[SCAN] TaMo2S4 (C2/m) (remark: doubtful: it includes the strain energy of another functional's geometry): ΔEf = -0.79 eV atom⁻¹
[rMS-RPBEl] AgAu₂Sb (P4/mmm): ΔEf = 0.07 eV atom⁻¹
[HSE06] Ag2FeGeSe4 (Pmn21) (remark: not the ground state): ΔEf = -0.40 eV atom⁻¹; vs experiment: Ag2FeGeSe4 (phase not stated): formation enthalpy = -228.7 kJ/mol (298 K, first of two phase regions, EMF of galvanic cells)
[PET-OMat-S (machine-learned potential)] Ni₃PdV₂ (P4/mmm): ΔEf = -0.14 eV atom⁻¹
[r²SCAN+D3(BJ)] Hf₂TiS₅Se (Cm): ΔEf = -1.73 eV atom⁻¹
[r²SCAN] Co₈Ta (I4/mmm), spins ferromagnetic (remark: doubtful: it includes the strain energy of another functional's geometry): ΔEf = 0.02 eV atom⁻¹
[BLYP] lead zinc tungstate (Fm3̄m) (remark: doubtful: it includes the strain energy of another functional's geometry): ΔEf = -1.67 eV atom⁻¹
[SevenNet-0 (machine-learned potential)] CdFe₂Ti (P4/mmm) (remark: doubtful: it relaxed to a cell whose proportions differ from the given one's by over 8%): ΔEf = 0.03 eV atom⁻¹
[MACE-MPA-0 (machine-learned potential)] NiAl5 (P-3m1): ΔEf = -0.15 eV atom⁻¹
[HSE06] ordered InSn₀.₅Ge₀.₅Se₂ (P2/m) (remark: doubtful: it includes the strain energy of another functional's geometry): ΔEf = -0.34 eV atom⁻¹
[HSE06] NiAs-type MgS (P63/mmc): ΔEf = -1.54 eV atom⁻¹; vs experiment: MgS (Fm-3m): formation enthalpy = -346 kJ/mol (298.15 K)
[LDA] Ga₂InTe₄ (Pm) (remark: doubtful: it includes the strain energy of another functional's geometry): ΔEf = -0.22 eV atom⁻¹
[MACE-MPA-0 (machine-learned potential)] CoIr₂Nb (Cmcm): ΔEf = -0.43 eV atom⁻¹
[LDA] Ru3Pt2Ag (Cm) (remark: doubtful: it includes the strain energy of another functional's geometry): ΔEf = 0.18 eV atom⁻¹
[AM05] Ti5WC2 (Pm) (remark: doubtful: it includes the strain energy of another functional's geometry): ΔEf = -0.43 eV atom⁻¹
[SevenNet-l3i5 (machine-learned potential)] HfZrCSi (R3m): ΔEf = -0.83 eV atom⁻¹
[r²SCAN] Fe₁₇Sc₂ (R3̄m) (remark: doubtful: it includes the strain energy of another functional's geometry): ΔEf = 0.08 eV atom⁻¹
[PET-OMat-S (machine-learned potential)] PbSi₅Ge₆ (P3m1): ΔEf = 0.12 eV atom⁻¹
[MACE-MPA-0 (machine-learned potential)] SnCaTeO₆ (P312): ΔEf = -1.97 eV atom⁻¹
[GAM] Al₄FeSc₂Ge₂ (I4/mmm): ΔEf = -0.19 eV atom⁻¹
[PBEsol] CaTlSbBr₆ (P312): ΔEf = -1.28 eV atom⁻¹
[r²SCAN] UPb2 (Cmmm) (remark: doubtful: it includes the strain energy of another functional's geometry): ΔEf = -0.09 eV atom⁻¹
[SevenNet-0+D3(BJ) (machine-learned potential)] InCdAsTe (R3m): ΔEf = -0.23 eV atom⁻¹
[r²SCAN] ordered Na₀.₅K₀.₅InO (Cm): ΔEf = -1.24 eV atom⁻¹